Simulation summary

1. trigonal LiMgNaS2 (P3m1): HSE06 hybrid DFT net moment 0.00 μB per atom
2. trigonal InMo2O8Rb (P-3m1): r2SCAN meta-GGA net moment 0.00 μB per atom
3. defect chalcopyrite CdIn2Se4 (I-4): r2SCAN+rVV10 net moment 0.00 μB per atom
4. orthorhombic AsCaCs (Pnma): r2SCAN+rVV10 net moment 0.00 μB per atom
5. EuRh2As2 (I4/mmm): r2SCAN meta-GGA net moment 0.00 μB per atom
6. cubic BaO3Ti (Pm-3m): r2SCAN meta-GGA net moment 0.00 μB per atom
7. rhombohedral CdI2 (R-3m): r2SCAN+rVV10 net moment 0.00 μB per atom
8. tetragonal SbTh2 (I4/mmm): DFT (PBE) net moment 0.00 μB per atom